Compound; Symmetry; Case; Method; Remark; top zone-centre optical mode [cm⁻¹]
CdMg2CaO4; Cmmm, no. 65; +1.5% biaxial strain parallel to (001); PBEsol; without LO-TO splitting; 550
RhCr; P4/mmm, no. 123; -; LDA; without LO-TO splitting; 202
NiPtGeSi; Pmm2, no. 25; at a pressure of 5 GPa; HSEsol; without LO-TO splitting; 427
RbNa4CuO2Se; P4/mmm; -; r2SCAN+D3(BJ); without LO-TO splitting; 672
Sc2CH2; P-3m1, no. 164; in the unit cell of Sc2CF2; rVV10; without LO-TO splitting; 946
Sc4Ba3O9; R-3, no. 148; (11-20) biaxial strain, ε∥ = +4.5%, ε⊥ = 0; r2SCAN; without LO-TO splitting; 642
AgSrAsO4; Cmcm, no. 63; -; MACE-MPA-0+D3(BJ) (machine-learned potential); without LO-TO splitting; 790
Pb3Sn2Se2Te3; R3m, no. 160; -; r2SCAN; without LO-TO splitting; 141
Ag3AsSe4; P-43m, no. 215; -2.4% biaxial strain parallel to (111); r2SCAN; without LO-TO splitting; 240
Ga2InBAs3P; Cm, no. 8; -; r2SCAN; without LO-TO splitting; 612
BaIrRhO6; P312; +1% uniaxial strain along [0001], other dimensions held; r2SCAN; without LO-TO splitting; 692
IrCoGe2; Pmn21, no. 31; -; r2SCAN; without LO-TO splitting; 285
chalcopyrite SnBeAs2; I-42d, no. 122; -; PET-OMAD-S (machine-learned potential); without LO-TO splitting; 528
Al4Ni2ScLa; Amm2, no. 38; -; PBEsol; without LO-TO splitting; 375
BeS (beryllium sulphide); P42/mnm, no. 136; -; PET-OMAD-S (machine-learned potential); without LO-TO splitting; 622
AlPd2Y; P63/mmc, no. 194; at a pressure of 9 GPa; HSE12; without LO-TO splitting; 316